According to r2SCAN molecular dynamics, one impact of a neutral 25 eV Ar atom on monoclinic HfO2(-111) hydroxylated with 2.3 nm⁻² terminal and 2.3 nm⁻² bridging OH, then with 4.6 nm⁻² of the OH exchanged for F (normal incidence, aim point 0.1 Å from the highest-lying Hf, line–atom distances 1.88 Å (F, 0.6 Å above top) and 0.10 Å (Hf, 0.4 Å below top), 0 K slab, depth = distance below the highest host atom, negative when above) (remark: the total energy wasn't well conserved; one trajectory, not a mean) has a projectile KE after 1.2 fs of 25.02 eV, a projectile KE after 7.1 fs of 25.06 eV, a projectile KE after 13 fs of 25.07 eV, a projectile KE after 18.9 fs of 24.43 eV, a projectile KE after 24.9 fs of 17.44 eV and a projectile KE after 30 fs of 1.19 eV.